First-principles data

crystal  symmetry  system  observed  functional  remark  result
Ti2As  P31m, No. 157  substitutional Nb impurity at the Ti site (Nb_Ti) (12-fold site), 1 in every 18 substituted  -  DFT-r2SCAN  -  energy of substitution 0.8 eV
GaRh3La2Si4  P-4m2, No. 115  neutral Si vacancy defect (v_Si) (site 3 of 3), 30-atom supercell, elemental reference states  -  DFT-r2SCAN  -  formation energy E_f 2.2 eV
IrIn3  Cmcm  (010) surface, 9.6 Å film  -  DFT-PBEsol  -  electron work function 4.0 eV
Ta2O5  Cmmm, No. 65  substitutional S impurity at the O site (S_O) (site 3 of 3), 1 in every 30 substituted  undoped Ta2O5 (phase not stated): band gap 3.9 eV  DFT-r2SCAN  -  calculated widest gap in the density of states around E_F 2.081 eV; calculated energy gap between occupied and unoccupied states 2.081 eV
(110) Ga3Co4Ge surface  P4/mmm, No. 123  film thickness 10.0 Å  -  HSE12  -  net spin moment 0.7 μB/atom
(100) Nb2ZrN surface  P4/nmm, No. 129  film thickness 4.9 Å  -  DFT-HSE06  doubtful: it includes the strain energy of another functional's geometry  γ_surf 2.4 J m⁻²
AlSc3O6  C2/m, No. 12  neutral Sc vacancy defect (v_Sc) (6-fold site), 40-atom supercell, elemental reference states  -  vdW-DF2  doubtful: it includes the strain energy of another functional's geometry  formation energy E_f 11.6 eV
Cd3Se2Te  Fdd2, No. 43  -  -  HISS  -  calculated widest gap in the density of states around E_F 1.749 eV; calculated energy gap between occupied and unoccupied states 1.749 eV
SbAsP6  R3  -  -  DFT (LDA)  -  formation energy per atom 0.1 eV atom⁻¹
Ni2GeO4  Fd-3m, No. 227  substitutional Fe impurity at the Ge site (Fe_Ge), 1 in every 4 substituted  -  DFT-r2SCAN  -  total spin magnetic moment of the cell 20 Bohr magnetons; maximum local spin moment 3.735 Bohr magnetons
CuPt4La2Si3  C222, No. 21  -  -  N12  -  near-Fermi-level density of states (DOS, window half-width ≈ 0.4 eV) 0.569 states/eV per atom
RhPd4  R-3m  neutral Pd vacancy (next to 9 Pd and 3 Rh), 35-atom cell  -  BEEF-vdW  -  near-Fermi-level density of states (DOS, window half-width ≈ 0.4 eV) 1.681 states/eV per atom
(10-11) Ca2SF2 surface  P-3m1, No. 164  film thickness 9.0 Å  -  HISS  -  calculated energy gap 2.0 eV
CoTlF6  R-3, No. 148  substitutional Ir impurity at the Co site (Ir_Co), 1 in every 4 substituted  -  DFT-r2SCAN  doubtful: the cells may differ in a second way, such as a distortion that only some of them made, so their differences needn't come from the stated change  near-Fermi-level density of states (DOS, window half-width ≈ 0.4 eV) 0.189 states/eV per atom; near-E_F spin polarization -98.16 %
LaY5N6  C2/m  -  -  PET-MAD-S 1.6 (machine-learned potential)  -  formation energy per atom -1.9 eV atom⁻¹
Ga2Fe3  -  slab model of the (10-11) surface, thickness ≈ 8 Å, Cu substituted for the outermost Fe  -  DFT-HSE06  -  near-Fermi-level density of states (DOS, window half-width ≈ 0.2 eV) 0.329 states/eV per atom; near-E_F spin polarization -22.89 %; maximum local spin moment 2.901 Bohr magnetons